Computed values

Y₃NiGa₃Si₂ in P6̄2m, no. 189, (101̄0) facet, film thickness 11.8 Å by HSE -> work function 3.1 eV